GaGe2As [Pmn21]
functional: DFT (r2SCAN)
mass density: 5.26 g cm⁻³
E_compound − E_competing phases: 37 meV per atom
cohesive energy: 3.56 eV per atom